Computed values

| compound | space group | method | result |
|---|---|---|---|
| Sc3Rh4Bi | R-3m, no. 166 | r²SCAN | wavelength (dip in reflectance) 400 nm; reflectance (dip in reflectance) 37 % |
| Cs3As | P63cm | r2SCAN+rVV10 shifted to the HSE06 gap | refractive index at long wavelengths 2.67; electronic permittivity 7.12; refractive index at 589 nm 2.79; birefringence at long wavelengths 0.076; birefringence at 589 nm 0.548; onset of direct absorption at 1 per μm 1.24 eV |
| Y3Mg3RhGa2 | P-62m | r²SCAN | plasma frequency 3.43 eV; rms Fermi velocity 3.76 ×10⁵ m/s; resistivity times mean free path 16.9 ×10⁻¹⁶ Ω m²; lowest plasma frequency 3.10 eV; highest plasma frequency 4.00 eV; resistivity times mean free path along best axis 12.0 ×10⁻¹⁶ Ω m² |
| YMg15 | P-6m2, no. 187 | r²SCAN | resistivity times mean free path along worst axis 33.6 ×10⁻¹⁶ Ω m² |
| Sr6RhN | C2/m, no. 12 | r2SCAN+rVV10 | plasma frequency 2.12 eV; rms Fermi velocity 3.54 ×10⁵ m/s; resistivity times mean free path 42.1 ×10⁻¹⁶ Ω m²; lowest plasma frequency 1.78 eV; highest plasma frequency 2.39 eV; resistivity times mean free path along best axis 33.8 ×10⁻¹⁶ Ω m² |
| Ba4PbTi3O12 | Im-3m, no. 229 | r²SCAN | volume 13.4 Å³/atom |
| MnSn3Se4 | Cmmm, no. 65 | r2SCAN+rVV10 | electrons per atom (filled shells, Mn 3d) 5.3; band centre from the Fermi level (filled shells, Mn 3d) -4.24 eV; electrons per atom (filled shells, Sn 5s) 1.9; band centre from the Fermi level (filled shells, Sn 5s) -6.63 eV; electrons per atom (filled shells, Sn 5p) 1.7; electrons per atom (filled shells, Se 4p) 4.6 |
| SrAcTcN4 | P21/m, no. 11 | r²SCAN | energy of formation -0.92 eV/atom |